crystal & case & theory & remark & BE(C 1s) relative to the Fermi edge with single-line experimental calibration [eV] \\
\hline
adsorbate-free Mo (110) facet & C atom (bonded to H, O and C, and to 2 Mo of the surface) of intact adsorbed butanal, surface coverage 0.89 nm⁻² & PBEsol ΔSCF on r2SCAN+rVV10 geometries & its lab check passed, but had no case like this & 285.64 \\
pristine (010) facet of Pnma NiSi (smallest lattice constant b) & C atom (bonded to 2 F, and to 2 Si of the surface) of intact adsorbed CF2, surface coverage 0.89 nm⁻² & RPBE ΔSCF on r2SCAN+rVV10 geometries & its lab check passed, but had no case like this; the thin slab distorts; the surface is metastable, as it has a lower form; at best metastable, as a reacted form is lower; a bond of the surface opens & 286.88 \\
bare Ru(0001) & C atom (bonded to 2 H, C and S) of intact adsorbed BuSH, coverage 0.99 per nm² & RPBE ΔSCF on r2SCAN+rVV10 geometries & its lab check passed, but had no case like this; at best metastable, as a reacted form is lower & 284.91 \\
clean CoSi2(111) surface with Si–Co–Si trilayer termination & C atom (bonded to 2 H, O and C; one of 4 alike) of intact adsorbed Si(OEt)4, surface coverage 0.91 nm⁻² & r2SCAN ΔSCF on r2SCAN+rVV10 geometries & its lab check passed, but had no case like this & 286.41 \\